We ran the RPA on a reaction (on r2SCAN's orbitals, with some energies from r2SCAN) on hexagonal KAs4O6(N3) in P6/mmm (reaction: release_N2) (remark: from its rivals) and found that its energy cost of N2 loss within the random-phase approximation (RPA) is -0.46 eV per molecule.